- MgO (Fm-3m), Na on Mg's site next to Ti on Mg's site, charge 0, spin 1/2, about Cs symmetry, nucleus: Ti with 6 O at 1.98 to 2.12 Å, part of the defect and with the most spin: HSE (remark: transition-metal guests' couplings missed their lab check; the orbital term is left out, and may be large) ⁴⁷Ti anisotropic hyperfine coupling b (A∥ = a + 2b) 17.6 MHz